Compound & Space group & System & Functional & Remark & Result \\
\hline
WRu$_{3}$Ge$_{4}$ & R3 & neutral Ge-on-Ru antisite, 32 atoms per supercell & hybrid DFT (HSE06) & - & density of states N(E) averaged over approximately E$_{F}$ ± 0.4 eV 0.359 states/eV per atom \\
Hf$_{2}$Nb$_{2}$CN$_{3}$ & P2/m & neutral B interstitial defect, 32-atom cell, chemical potentials of the pure elements & r2SCAN+SOC & doubtful: it includes the strain energy of another functional's geometry & formation enthalpy 3.02 eV \\